RPBE//r2SCAN+rVV10 run on (100) facet of HfF4, reaction Hf* + F* + Htfac(g) → Hf(tfac)* + HF(g) (tfac = trifluoroacetylacetonate) at a top Hf atom (originally bonded to 6 F), surface unit cell of 1.52 nm² (remark: not checked against measurements) finished: reaction energy of ligand uptake = 0.32 eV
r2SCAN ΔSCF on r2SCAN+rVV10 geometries run on bare RuAl(110) surface, surface Al atom (bonded to 6 Ru and Al, and to O of the adsorbate; 0.1 Å above the adsorbate-free surface's top heavy atom) beside reacted NO (split into N (on Al and Ru) and O (on Al and Ru)), adsorption density 1.00 nm⁻² (remark: its lab check passed, but had no case like this; its calibration, in a metal, may not carry over; other products may be lower) finished: Al 2p3/2 BE (vs. E_F, one-point calibration to experiment) = 72.10 eV
HSE06 on r2SCAN geometries run on amorphous In-Ga-Zn oxide (In:Ga:Zn = 5:1:3), O atom (bonded to 2 Ga and 1 Zn; 2.53 Å from the defect) at interstitial H (charge -1; as a hydroxyl; nearest metals Ga at 2.4 Å, Ga at 2.5 Å, In at 2.6 Å, Zn at 3.0 Å and In at 3.1 Å) (remark: such values missed their lab check; a learned potential made the glass; it may ionize in a larger cell; metals trap two of the electrons, and in HSE06 such forms are almost never as stable as charge +1; includes a lasting rearrangement of the glass) finished: C_Q(¹⁷O) = 4.06 MHz
r2SCAN run on cubic diamond (C), substitutional iron impurity (FeC), total magnetic moment 0 μB for q = 0 and 1 μB for q = -1 (remark: such values missed their lab check) finished: E_rel (q = 0, from the q = -1 geometry) = 0.21 eV, S (q = 0, from the q = -1 geometry) = 4.2, accepting-mode phonon energy ħΩ for charge state 0, along the 0/-1 configuration coordinate = 51 meV, E_rel (q = -1, from the q = 0 geometry) = 0.22 eV, S (q = -1, from the q = 0 geometry) = 4.3, accepting-mode phonon energy ħΩ for charge state -1, along the 0/-1 configuration coordinate = 51 meV